First-principles data

[r2SCAN meta-GGA] cobalt at the Σ13 (31-40)[0001] symmetric tilt boundary of hexagonal close-packed Ru, replacing Ru at the most open boundary site, coverage of one solute atom per 0.83 nm² (remark: this method missed its lab check): energy change on moving the solute from a substitutional site in bulk Ru to the segregation site = -0.10 eV